First-principles data

HSE06 gives hcp gold [P6₃/mmc] (-0.5% strain applied along the [112̄0] axis) a calculated band gap of 0.0 eV. In the lab, unstrained Au (Fm-3m) shows a band gap of 0 eV (a metal, no gap).
MGGAC gives BaBeGeO₄ [Cm] (lattice fixed to that of BaBeSiO₄) a calculated band gap of 5.2 eV.
HISS gives In₃GaTe₆ [R3] a calculated band gap of 0.0 eV.
HSE06 predicts that fergusonite YNbO4 [C2/c] has a calculated band gap of 5.3 eV. In experiments on it, the optical gap is 4.1 eV (absorbance spectrum).